DFT-r2SCAN predicts that Y2Pd4In3 in #64 has a product of resistivity and electron mean free path along the least favourable axis of 18.1 ×10⁻¹⁶ Ω m².

r2SCAN+rVV10 gives Sn3SbTe4 in I4/mmm a product of resistivity and electron mean free path along the least favourable axis of 31.5 ×10⁻¹⁶ Ω m².